Calculated properties

## threefold-coordinated C adatom atop a second-layer C, bonded to three Si and carrying a dangling bond, near the nitridated SiO2/4H-SiC interface on the polar faces, 0.5 Å into the amorphous SiO2 from interface 1, the Si face, (0001), of 4H-SiC against nitrided SiO2, total charge +1, reaction: C-H → bare C + H in a nearby bond
r2SCAN results
remark: one path at one site in one model; a route with other bond changes is lower; the bonds that change differ from those named; an end point may not be fully relaxed; more than one step, with one saddle converged; the path dips below its end; the same calculation in HSE06 missed its lab check
reverse barrier: 0.43 eV

## Al(CH2CHCH2)(C2H5) adsorbed on the Al-terminated NiAl(100) surface
RPBE//rev-vdW-DF2 results
remark: the same calculation in rev-vdW-DF2 missed its lab check; some starts fell apart, so it may be short-lived
formation energy referenced to solid Al and gas-phase CH4 and H2: 3.72 eV

## 4H-SiC, P–vacancy complex (P(C)–V(C)), 4H polytype, charge +1, Cs symmetry, atom: the defect's P, with 4 Si as neighbours
r2SCAN results
Einstein wavenumber ν̃_E in the stiffest direction with the remaining atoms held fixed: 467 cm-1
Einstein wavenumber along the intermediate principal axis (all other atoms fixed): 449 cm-1
lowest principal Einstein frequency of the atom with the rest of the lattice held fixed: 427 cm-1

## the transition state of the gas-phase protolysis Ta(CH3)3Cl2 + PH3 → Ta(CH3)3(PH2)Cl + HCl, singlet path
ωB97X-D3(BJ) results
forming H–Cl bond length: 1.44 Å
Mayer bond order (MBO) of the H–Cl bond being formed: 0.61

## a-Si3N4 surface at coverages of 4.3 nm⁻² for NH2 and 4.3 nm⁻² for NH, Si atom (in a molecule with no bond to the surface; bonded to N and 3 C; one of 2 alike) of intact adsorbed SiMe3(NHSiMe3), coverage 0.86 per nm²
HSE06 ΔSCF on r²SCAN+rVV10 geometries results
remark: its lab check passed, but had no case like this; one small patch, and a learned potential made the glass; the surface is metastable, as it has a lower form
binding energy Eb of the silicon 2p3/2 level with respect to the vacuum level of the surface without adsorbates (calibrated to one measured line): 104.42 eV
Si 2p3/2 CLS relative to the substrate component: -0.85 eV

## reaction SiH3N(CH3)2* → N(CH3)2* + SiH3* on Ni-terminated δ-Ni2Si(100) (axes b < a < c) precovered with 3.8 N(CH3)2 per nm², 1.05 nm² cell
rev-vdW-DF2 results
remark: this method missed its lab check on clean surfaces' barriers; the barrier may be too high, as the path starts above the reactants' lowest state; the layer rearranges into a higher form than its reference, and a lower one may exist
ETS − E(gas-phase reactant): 0.63 eV
change in transition-state energy from the clean surface, with both energies relative to the gas: 2.00 eV

## SiO2/GaN(1-100), Si atom (bonded to 3 O at 1.59 to 1.85 Å and 1 Ga at 2.51 Å; 1.8 Å from the defect's centre; 0.9 Å into the amorphous SiO2 from the interface) at an N vacancy (charge +1; 0.6 Å into the GaN from the interface) in a stack
r²SCAN ΔSCF on HSE06 geometries results
remark: atoms' shifts narrowly missed their lab check; one small model of the interface; atoms move off their sites; the frozen core made Si's shifts 12% too large in test molecules
Si 2p CLS vs. the same atom with the defect absent: 0.75 eV

## gas-phase reaction Hf(CH3O)3Cp + Si(NH2)4 → Hf(NHSi(NH2)3)(CH3O)3 + CpH, second reactant: a molecular model of an amino group; surface modeled: silicon nitride
ωB97X-D3(BJ) results
remark: the new group bends back onto the metal, which a surface may not allow
entropy of reaction at 298 K and 1 bar: 12.4 J/(mol K)

## pristine (100) face of TiN, ordered monolayer of the sulfonic acid C10H5F17O3S (R-SO3H → RSO3* + ½ H2, R = 1H,1H,2H,2H-perfluorodecyl), 3.74 molecules per nm², 2 per cell
r²SCAN+rVV10 on rev-vdW-DF2 geometries results
remark: not checked against measurements
SAM formation energy per molecule vs the unfunctionalized surface and gas-phase precursor (negative if exothermic): -3.86 eV
bare-substrate work function: 2.78 eV

## tetragonal MoSi2(110) ∥ TiN(001) coincidence interface with Cl on an Si site, substituting for Si 0.7 Å from the interface plane, one solute atom per 1.06 nm², matched at 6:12 surface cells, rotated by 1.7°, TiN strained by 2.7% and -3.8%
r2SCAN results
remark: not checked against measurements; an idealized interface, with no sites tried inside the TiN; the solute relaxes over 1 Å off that site
impurity segregation energy with respect to a substitutional lattice site in bulk MoSi2 (negative if bound): -2.64 eV

## substitutional Ce_Hf defect at the (100) 180° domain wall of Pca2_1 HfO2, with the tetragonal pattern reversed and the polar layers in register, charge 0, defect at (0, 0, 0) of the non-polar parent's cell, one defect per 51 Å² of wall
r²SCAN+rVV10 results
remark: not checked against measurements
binding energy between defect and domain wall, Eb > 0 for attraction: 0.285 eV
absolute energy difference between the two domains: 0.003 eV

## aqueous conversion of [NbO(C3H2O4)(C3H3O4)(H2O)2] (distorted pentagonal bipyramidal, singlet, ligand bound by 4 carboxyl O, protonated at carboxyl O) to [NbO(C3H3O4)(C3H4O4)(OH)2] (octahedral, singlet, ligand bound by 3 carboxyl O, protonated at carboxyl O ×3), balanced by liquid water; ligand, in any protonation state: malonate
ωB97M-V/SMD//B3LYP-D4 with no outer waters results
remark: not checked against measurements
ΔG⦵ at 25 °C: 4.0 kJ mol⁻¹

## SiMe3(NMe2) adsorbed on Ge(111), with one Cl on each top Ge atom, coverage 0.80 per nm², intact
r²SCAN+rVV10 results
Bader net charge on the adsorbed molecule or its fragments: 0.09 e
VL shift upon adsorption: -0.37 eV

## Si in place of Hf paired with a vacancy of O at the 180° domain wall on (100) in polar orthorhombic (Pca21) Hf0.5Zr0.5O2, with the tetragonal pattern reversed and the polar layers in register, cations ordered in planes that alternate along c, charge 0, defect at (0, 0, 0) and (0.25, -0.25, 0.25) of the non-polar parent's cell, 3-fold O site, one defect per 51 Å² of wall, wall moving with oxygen crossing the cation plane
PBEsol on r²SCAN+rVV10 geometries results
remark: not checked against measurements
DW migration barrier, defect-free, same wall area: 0.116 eV

## InP, Mg–Si complex (Mg(In)–Si(In)), charge 0, Cs symmetry, local vibrational mode: the highest of 12 found about its light atoms, mainly a stretch of P-Si
PBEsol at r²SCAN's lattice results
remark: further local modes may be missing
harmonic vibrational frequency (64-site supercell, single k-point): 419 cm-1

## the reactant complex of the gas-phase protolysis PtCl2(CO)2 + CH3C(O)OH → Pt(CH3C(O)O)Cl(CO)2 + HCl, singlet
r²SCAN-D4//ωB97X-D3(BJ) results
remark: not checked against measurements
relative enthalpy ΔH at 298 K (isolated reactants taken as zero): -35.8 kJ mol⁻¹

## SnF4(001) facet, top Sn atom (originally bonded to 6 F) carrying 4 Br (the surface has 4 F fewer), 1.65 nm² cell
r²SCAN+rVV10 results
remark: a state may be metastable
Bader net atomic charge (NAC) of Sn: 2.02 e
total Bader charge of the ligands: -1.56 e
Sn atom outward displacement: 1.67 Å
shortest surface bond of the Sn atom: 2.11 Å
number of surface bonds retained by the Sn atom: 2

## clean Cu(111) surface, B atom (in BI; bonded to I, and to 3 Cu of the surface) of reacted BI3 (split into BI (on Cu) and 2 × I (on Cu)), coverage 1.14 per nm²
PBEsol ΔSCF on r²SCAN+rVV10 geometries results
remark: its lab check passed, but had no case like this; other products may be lower
B 1s core-level binding energy (CLBE, Fermi-level reference, aligned to one measured peak): 189.44 eV

## the reaction cyclo[C(CH2CH3)CH2CH2CHCH]* → EtCpH* + H* on Al-terminated Ni2Al3(10-11), EtCpH: 1-ethylcyclopentadiene
optB88-vdW//rev-vdW-DF2 results
remark: not checked against measurements
surface reaction energy ΔE, each adsorbate in its own cell: 0.02 eV

## in-plane Si diffusion at the Ir(111)/TiN(111) coincidence interface (N-terminated TiN), matched at 16:13 surface cells, rotated by 13.9°, TiN strained by 0.8% and 0.8%
RPBE results
remark: the same calculation in r2SCAN missed its lab check; an idealized interface
energy of the segregated solute minus that at its most stable site in bulk Ir: -1.37 eV

## elementary step Si3H8* → SiH3SiH2SiH2* + H* on the Si termination of tetragonal MoSi2(112) at 5.6 nm⁻² I precoverage, 1.24 nm² cell
r²SCAN+rVV10//rev-vdW-DF2 results
remark: the same calculation in rev-vdW-DF2 missed its lab check on clean surfaces' barriers; the surface itself rearranges; the barrier may be far too high, as the path may not begin at the reactant's lowest pose; the layer rearranges into a higher form than its reference, and a lower one may exist; the search may have missed a lower arrangement of the layer
reaction barrier measured from the adsorbed reactant: 1.13 eV

## CoSi2 (space group Fm-3m), Pd on Co's site
r2SCAN results
remark: not checked against measurements
heat of solution of palladium (references: bulk Pd and bulk Co): 0.50 eV

## SiHCl3 + GeH3 → SiHCl2 + GeH3Cl (abstraction, gas phase)
ωB97X-D3(BJ) results
length of the new germanium–chlorine bond in the second reaction product: 2.15 Å
second-product Mayer bond order for the newly created Ge–Cl bond: 1.01
Hirshfeld charge of the germanium atom in the second product: 0.33 e

## F⁻-mediated splitting of SiF3-OSiH3 (SiO2 model cluster) at its Si–O bond under aqueous conditions, 3 further explicit waters, etchant at 1 mol/L, associative path
DLPNO-CCSD(T)/CBS//B3LYP-D4 plus ωB97M-V/SMD solvation results
remark: this method missed its lab check; the change with temperature is unreliable
per-bond log10 TST rate (rate in s⁻¹) for 1 M etchant at T = 80 °C: 4.1